Calculated properties

Cd<sub>5</sub>S<sub>2</sub>Se<sub>2</sub>Te in R3m, no. 160 was studied in PET-OMat-S+D3(BJ) (machine-learned potential), where its elastic stiffness c44 equals 10.63 GPa. Within PBE+D3(BJ), Al<sub>4</sub>Te<sub>2</sub>SeS in P3m1, no. 156 is found to have an average volume per atom of 26.6 Å^3/atom. titanium arsenide in P6<sub>3</sub>/mmc, no. 194 (-1.5% uniaxial strain along [1-100]) was studied in LDA+SOC, where its density of electronic states g(E) within roughly 0.2 eV on either side of the Fermi level equals 0.465 states/eV per atom. Within r²SCAN+rVV10, ScGeBi3Te7 in P3m1 is found to have an average volume per atom of 32.6 Å^3/atom. Within PET-MAD-S 1.6 (machine-learned potential), HfKPBr<sub>2</sub> in P-6m2, no. 187 is found to have an elastic stiffness c44 of 19.60 GPa and a Voigt-Reuss-Hill Poisson ratio ν<sub>VRH</sub> of 0.384. AlGa<sub>2</sub>YO<sub>6</sub> in R3, no. 146 was studied in DFT (PBE), where its calculated direct band gap equals 3.461 eV. La2GaInO6 in R-3 was studied in r2SCAN meta-GGA, where its average volume per atom equals 12.9 Å^3/atom. Within r²SCAN+rVV10, a sheet of BSb is found to have an electron affinity χ of 4.22 eV. LaAs in P63/mmc (started as wurtzite) was studied in DFT (PBE), where its volumetric mass density equals 4.909 g/cc, its mean nearest-neighbor separation equals 3.010 angstrom, its cell length a equals 5.213 angstrom, its c-axis length equals 6.146 angstrom and its minimum La–neighbor distance d<sub>min</sub> equals 3.010 angstrom. Within RPBE, FeCdO<sub>2</sub> in P4/mmm, no. 123 is found to have a density of electronic states g(E) within roughly 0.2 eV on either side of the Fermi level of 0.945 states/eV per atom, a mean Fermi velocity ⟨v<sub>F</sub>⟩ of 1.338 10⁵ m/s, a near-E<sub>F</sub> spin polarization of -97.85 % and a maximum spin magnetic moment on a single atom of 3.725 Bohr magnetons. ordered Ge<sub>0.5</sub>Si<sub>0.5</sub>O<sub>2</sub> in I-4, no. 82 (-2.4% biaxial strain in the (110) plane) was studied in DFT (PBE) (remark: doubtful), where its hole effective mass (harmonic mean over directions) equals 4.000 mₑ. ScBiAl2O6 in P-3m1 was studied in GW (G₀W₀@PBEsol), where its calculated direct band gap equals 3.636 eV. Within rev-vdW-DF2, hafnium carbide in P6<sub>3</sub>/mmc, no. 194 is found to have a density of electronic states g(E) within roughly 0.2 eV on either side of the Fermi level of 0.221 states/eV per atom. ordered Hf<sub>0.25</sub>Zr<sub>0.75</sub>O<sub>2</sub> in Amm2, no. 38 (-0.5% biaxial strain in the (010) plane) was studied in DFT (PBE), where its average electron effective mass equals 0.80 mₑ. Within r2SCAN meta-GGA, rubidium hydroxide in Cmcm, no. 63 is found to have a distance from rubidium to the furthest atom in its first coordination sphere of 3.201 angstrom. Within DFT-LDA, Co<sub>2</sub>PdFe in P4/mmm, no. 123 (remark: doubtful) is found to have a mean Fermi velocity ⟨v<sub>F</sub>⟩ of 3.059 10⁵ m/s.